DFT results

gas-phase DEA reaction AcOH + e⁻ → CH2C(O)OH⁻ + H, parent molecule: acetic acid by ωB97M-V//ωB97X-D3(BJ) (remark: not checked against measurements) -> thermochemical threshold energy at 0 K 2.43 eV
ceria (CeO2) (space group Fm-3m), Ga on Ce's site, with the pure elements as reservoirs by rev-vdW-DF2 with HSE06 band edges (remark: not checked against measurements) -> formation energy with Fermi level in mid gap 7.84 eV, most stable charge with Fermi level in mid gap -1 e
amorphous In-Ga-Zn oxide (In:Ga:Zn = 1:3:2), O atom (neighbours Ga at 1.84 Å (which has 4 O), Ga at 1.84 Å (3 O), Ga at 2.03 Å (5 O); 3.23 Å from the defect) at an O vacancy holding one H (charge 0; as H on metal; the missing O was bonded to 2 Ga and 1 Zn; nearest metals Ga at 1.6 Å, Ga at 1.9 Å, Zn at 2.2 Å, Ga at 3.2 Å and Ga at 3.3 Å) by HSE06 on r²SCAN geometries (remark: a learned potential made the glass; this form is never the stable one in HSE06) -> net s spin on the atom (in its PAW sphere) 0.006 electrons, net p spin on the atom (in its PAW sphere) 0.043 electrons
amorphous Si3N4 with 4.3 NH2 and 4.3 NH per nm², reaction RuO4 → RuO4* (in which the surface's Si-N bond parts) at a full inhibitor layer of trichloro(propyl)silane (bound by Si(nPr)Cl3 + H* → SiC3H7Cl2* + HCl; 2.6 per nm²), less one molecule per cell,, 1.16 nm² cell, gas at 10 Pa by transition-state theory on rev-vdW-DF2//r²SCAN+rVV10 (remark: not checked against measurements; a structure isn't fully relaxed; from a constrained structure, not a true saddle; its edge-sharing tetrahedra may be unusually reactive; its electronic state is in doubt; one patch of a glass that a learned potential made; the slab has a lower form; with estimated vibrations) -> log10 of the rate constant of the reaction from the adsorbed state in s⁻¹ (250 °C) -21.9
SiCl2 adsorbed on Mo/Si-terminated tetragonal MoSi2(110) by r²SCAN+rVV10//rev-vdW-DF2 (remark: the same calculation in rev-vdW-DF2 missed its lab check on binding energies) -> harmonic free energy of adsorption at 10 Pa (200 °C) -1.38 eV, harmonic free energy of adsorption at 10 Pa (300 °C) -1.12 eV, harmonic free energy of adsorption at 10 Pa (400 °C) -0.87 eV
gas-phase dissociative ionization e⁻ + SiH2(NEt2)2 → SiH2(NEt2)⁺ + NEt2 + 2 e⁻ by r²SCAN-D4//ωB97X-D3(BJ) (remark: not checked against measurements) -> thermochemical threshold energy at 0 K 9.80 eV
interstitial H in amorphous In-Ga-Zn oxide (In:Ga:Zn = 2:1:2), 161-atom sample no. 2 by HSE06 (relaxed in HSE06) (remark: a learned potential made the glass; not checked against measurements; the RPA puts such levels lower in energy) -> transition level below conduction band (+1/-1, between each charge's most stable site, counting only the hydride at -1) -1.00 eV, transition level below conduction band (+1/-1, between each charge's most stable site) -0.80 eV
gaseous Zr(NH2)2(NMe2)2, name: diamidobis(dimethylamido)zirconium by ωB97X-D3(BJ) -> Hirshfeld charge on the Zr atom 0.70 e, Hirshfeld charge on each amido ligand -0.20 e, Hirshfeld charge on each dimethylamido ligand -0.15 e
non-crystalline InGaZnO4 carrying 6.9 OH per nm² of surface, surface Ga atom (bonded to 3 O, and to F of the adsorbate; 1.4 Å below the adsorbate-free surface's top heavy atom) beside intact adsorbed BF3, coverage 0.86 per nm² by PBEsol ΔSCF on r²SCAN+rVV10 geometries (remark: its lab check passed, but had no case like this; one small patch, and a learned potential made the glass; the surface is metastable, as it has a lower form; partly dissociated, with a bond stretched by over 18%; a bond of the surface opens) -> core-level Ga 2p3/2 binding-energy shift (relative to the substrate's own line) 1.02 eV
Mo-substitutional Rh in freestanding ML 2H-MoSe2 by HSE06 (remark: a hybrid suits the metal reservoir poorly; not checked against measurements) -> formation energy when neutral (from fcc Rh and bcc Mo) 2.82 eV
amorphous AlN network, one Kr atom, at one cell's bottleneck, centred 0.85 Å from the nearest atom of the undisturbed glass, closest contact Kr to N 2.60 Å by r²SCAN+rVV10 (remark: not checked against measurements; a learned potential made the glass; bonds of the glass change; the gas only turns or shifts at the saddle; a lower path may be missing) -> barrier to permeation (highest point of the easiest path through the glass, relative to the free gas) 9.03 eV, barrier to diffusion (highest point of the easiest path through the glass, relative to the lowest site) 4.27 eV, zero-point correction to the barrier to permeation 0.03 eV
(111)-oriented CoSi2 with a bare surface ending in the atomic planes Si, Co, Si, surface Co atom (bonded to 7 Si, and to Al of the adsorbate; 0.6 Å below the adsorbate-free surface's top heavy atom) beside intact adsorbed AlMe2(OiPr), coverage 0.91 per nm² by RPBE ΔSCF on r²SCAN+rVV10 geometries (remark: its lab check passed, but had no case like this; at best metastable, as a reacted form is lower) -> core-level Co 2p3/2 binding-energy shift (relative to the substrate's own line) -0.04 eV
unsupported 6-cation-layer ZrO2 (100) slab cleaved from the monoclinic P21/c phase, with 4 H2O taken up on each face per 28 Å² cell by r²SCAN on r²SCAN+rVV10 geometries (remark: not checked against measurements; some molecules are loosely bound and turn easily; sensitive to the arrangement of H) -> magnitude of the difference between its faces' vacuum levels 0.09 eV
non-crystalline Al2O3 with 7.2 surface OH groups per square nanometer, reaction O-H* + Mo(MeCp)(CO)2(NO) → O-Mo(CO)2(NO)* + MeCpH (Mo(MeCp)(CO)2(NO) = dicarbonyl(methylcyclopentadienyl)(nitrosyl)molybdenum) at a full inhibitor layer of acetylacetone (enol) (bound by Hacac + OH* → C5H7O2* + H2O; 3.6 per nm²), less one molecule per cell,, 1.11 nm² cell, gas at 10 Pa by transition-state theory on r²SCAN+rVV10 (remark: not checked against measurements; one patch of a glass that a learned potential made; the slab has a lower form; with estimated vibrations) -> Arrhenius activation energy of the reaction from the adsorbed state (250 °C) 1.70 eV, log10 of the prefactor of the reaction from the adsorbed state in s⁻¹ (250 °C) 11.7, log10 of the rate constant of the reaction from the adsorbed state in s⁻¹ (250 °C) -4.7, log10 of the reverse rate constant in s⁻¹ (250 °C) 8.4, log10 of the reaction probability per collision (250 °C) -17.2
scandium lead boride (Sc3PbB) (space group #221), r2SCAN structure by r²SCAN+SOC -> ballistic conductance per area (across the (001) plane) 0.103 ×10¹⁵ S/m², ballistic conductance per area (across the (110) plane) 0.103 ×10¹⁵ S/m², ballistic conductance per area (across the (111) plane) 0.105 ×10¹⁵ S/m²
gas-phase dissociation RhMeCl → RhCl + CH3 by PBE0-D3(BJ)//ωB97X-D3(BJ) (remark: not checked against measurements) -> bond dissociation energy at 0 K 2.12 eV
P(NMe2)3 adsorbed on α-cristobalite SiO2(101) with 4.9 single silanols per nm², coverage 0.61 per nm², intact by RPBE-D3//r²SCAN+rVV10 (remark: the same calculation in r2SCAN+rVV10 missed its lab check) -> adsorption energy (negative if bound) -0.93 eV
Sb-substituted InGaZnO4 (R3m, 11.1% of the Zn sublattice, 1.4×10²¹ cm⁻³), crystal with Ga and Zn in separate layers, periodic array of neutral dopants, at the undoped r2SCAN lattice, no spin-orbit coupling by r2SCAN (remark: the same calculation in HSE06 missed its lab check) -> computed change in the band gap (undoped host with as many electrons in jellium) -0.002 eV, rise of the absorption edge (undoped host with as many electrons in jellium) 1.355 eV, optical effective mass (undoped host with as many electrons in jellium) 0.465 m_e, unscreened plasma energy (undoped host with as many electrons in jellium) 2.01 eV
amorphous 4:2:3 indium-gallium-zinc oxide, In atom (bonded to 6 O; 3.79 Å from the defect) at an O vacancy (charge 0; the missing O was bonded to 1 In, 1 Ga and 1 Zn; nearest metals Ga at 1.5 Å, Zn at 1.6 Å, In at 2.1 Å, In at 3.2 Å and In at 3.4 Å) by LAK on r²SCAN geometries (remark: such values missed their lab check, which had only other elements; a learned potential made the glass) -> quadrupole coupling C_Q of ¹¹⁵In 134 MHz
isolated system of one neutral beryllium atom and one neutral cobalt atom, lowest electronic state found, relative to the separate atoms by scalar-relativistic r²SCAN (remark: not checked against measurements) -> interaction energy (0.35 Å apart) 623.3 eV, interaction energy (0.4 Å apart) 441.1 eV, interaction energy (0.45 Å apart) 322.1 eV, interaction energy (0.5 Å apart) 239.5 eV
strontium replacing hafnium paired with a vacancy of oxygen at the 180-degree domain wall on (100) in polar orthorhombic (Pca21) HfO2, with the tetragonal pattern reversed and the polar layers in register, charge 0, defect at (0, 0, 0) and (0.25, -0.25, 0.25) of the non-polar parent's cell, 3-fold O site, one defect per 51 Å² of wall by LDA on r²SCAN+rVV10 geometries (remark: not checked against measurements) -> size of its energy difference between the two domains 0.010 eV
missing oxygen atom near the interface of o-Hf0.5Zr0.5O2(100) on a-SiO2, 0.7 Å into the orthorhombic Hf0.5Zr0.5O2 from interface 1, total charge 0, reaction: the O vacancy + H2 → 2 H on its cations by r²SCAN+rVV10 (remark: one path at one site in one model; the H2 is bound to the site; a doubtful saddle; no saddle lies above both ends; more than one step, with one saddle converged; not checked against measurements) -> reverse barrier 1.99 eV
Cu (space group #225), substitutional-interstitial Ag-O pair (Ag on the Cu site), 108-site supercell, 2.26 Å apart, sharing 4 host neighbours, O beside 5 Cu by RPBE on rescaled r²SCAN geometries (remark: not checked against measurements) -> binding energy (positive if they attract) -0.203 eV
Cl substituting for Ru at the RuAl(110)/Ta-terminated WC-type TaN(0001) coincidence interface, area per solute 1.51 nm², supercell with 6:10 surface cells, rotation angle 24.7°, in-plane strains in TaN of 1.6% and -0.5% by r2SCAN (remark: this method missed its lab check; an idealized interface, with no sites tried inside the TaN; the host has moments that may be an artifact; the conductor would break within itself first) -> Rice-Wang change in the work of separation per solute atom (negative if embrittling) (solute on the RuAl fracture surface) -4.14 eV, change in the work of separation per area (solute on the RuAl fracture surface) -0.44 J/m²
gaseous SeH(SMe) by PBE0-D3(BJ) -> dipole moment 1.59 D, HOMO energy -6.92 eV, computed HOMO-LUMO gap 5.78 eV, zero-point energy 122.6 kJ/mol, standard entropy at 298 K 314 J/(mol K), harmonic wavenumber of the strongest infrared band 2366 cm-1
metathesis reaction RhCl(PF3)2 + Si2H6 → RhH(PF3)2 + SiH3SiH2Cl in the gas phase by r²SCAN-D4//ωB97X-D3(BJ) (remark: not checked against measurements) -> reaction enthalpy at 298 K 21.9 kJ/mol
Be-Hf co-doped wurtzite AlN with 16.7% Be and 16.7% Hf on the cation sites, stress-free, one quasi-random Al32Be8Hf8N48 cell by r²SCAN+rVV10 -> mean Born effective charge of Al (perpendicular to c) 2.61 e, mean Born effective charge of Al (along c) 2.77 e, mean Born effective charge of Be (perpendicular to c) 1.85 e, mean Born effective charge of Be (along c) 1.88 e, mean Born effective charge of Hf (perpendicular to c) 3.57 e, mean Born effective charge of Hf (along c) 4.26 e
Rh(CH3)Cl2* on Rh(111) by r²SCAN+rVV10//rev-vdW-DF2 (remark: the same calculation in rev-vdW-DF2 missed its lab check; the slab's lower magnetic state isn't used) -> formation energy (against Rh(s), CH4(g), HCl(g) and H2(g)) -1.15 eV
ZrBe2 intermetallic (space group #191), r2SCAN structure by HSE06 (remark: the lattice has imaginary phonons at 295 K in one or more functionals) -> product ρλ of resistivity and mean free path (constant mean free path, along a) 12.0 ×10⁻¹⁶ Ω m², product ρλ of resistivity and mean free path (constant mean free path, along c) 7.13 ×10⁻¹⁶ Ω m², product ρλ of resistivity and mean free path (constant mean free path, from the conductivity's mean over directions) 9.77 ×10⁻¹⁶ Ω m²
the gas-phase reaction Ti(CF3)(OMe)3 → Ti(CF3)(OMe)2 + OMe by ωB97M(2)//PBE0-D3(BJ) (remark: not checked against measurements; a species has a lower, rearranged form) -> bond dissociation enthalpy at 298 K 407.5 kJ/mol
magnesium oxide (MgO) (space group #225), C_O, charge +1, spin 3/2, about Oh symmetry, nucleus: C with 6 Mg at 2.25 Å, part of the defect and with the most spin by r²SCAN on HSE06 geometries (remark: in a test radical the isotropic part was over 25% off the all-electron value) -> isotropic ¹³C hyperfine coupling a 50.7 MHz, axial ¹³C hyperfine coupling b (A∥ = a + 2b) 0.00 MHz
AlEt3 adsorbed on bare Co(0001), coverage 1.19 per nm², intact by r²SCAN+rVV10 (remark: partly dissociated, with a bond stretched by over 18%; at best metastable, as a reacted form is lower in r2SCAN+rVV10) -> work function change on adsorption -0.94 eV, magnitude of the adsorbate's Hirshfeld spin moment 0.13 μB